{"compound": "Lu5ScWO12", "space_group": "P1, #1", "system": "same cell size and shape as YLu5WO12", "method": "DFT (PBEsol)", "remark": "without LO-TO splitting", "highest zone-center phonon frequency [cm-1]": 778}
{"compound": "AgZn2AlO4", "space_group": "I-42m, #121", "method": "DFT (PBEsol)", "remark": "doubtful: the gap is so narrow that the bands may be inverted", "mean electron effective mass [m_e]": 0.21}
{"compound": "LaCuSb", "space_group": "P63mc, #186", "system": "same cell size and shape as LaPtSb", "method": "DFT (r2SCAN)", "resistivity times mean free path, ρλ (along c) [10⁻¹⁶ Ω m²]": 15.02}
{"compound": "β-HfMo2O8", "space_group": "C2/c, #15", "method": "hybrid DFT (HSE06)", "lowest optical phonon at the zone centre (negative if imaginary) [cm⁻¹]": 67.89}
{"compound": "Ni2Al", "space_group": "Fd-3m, #227", "method": "RPA@r2SCAN", "formation energy [eV/atom]": -0.22}
{"compound": "Cu2ZnSnSeTe3", "space_group": "Cm, #8", "system": "biaxially strained by +1% in the (001) plane", "method": "DFT (r2SCAN)", "volume [Å³/atom]": 27.4}
{"compound": "HgSnSeTe", "space_group": "P3m1", "system": "on the lattice of HgZnSeTe", "method": "HISS", "calculated band gap [eV]": 0.00}
{"compound": "NbW2MoB4", "space_group": "Amm2, #38", "method": "hybrid DFT (HSE06)", "density of states within about 0.2 eV of the Fermi level [states/eV per atom]": 0.287}
{"compound": "BiInSe3", "space_group": "R3m, #160", "method": "vdW-DF2", "lowest optical phonon at the zone centre (negative if imaginary) [cm⁻¹]": 26.80}
{"compound": "HfZrInN", "space_group": "P-3m1, #164", "method": "rev-vdW-DF2", "density of states within about 0.2 eV of the Fermi level [states/eV per atom]": 0.384}
{"compound": "Lu3Zr", "space_group": "Pm-3m, #221", "method": "DFT (PBEsol)", "bulk modulus [GPa]": 59}
{"compound": "ordered Mg0.75Hg0.25O", "space_group": "Imm2, #44", "method": "hybrid DFT (HSE06)", "calculated band gap [eV]": 2.17}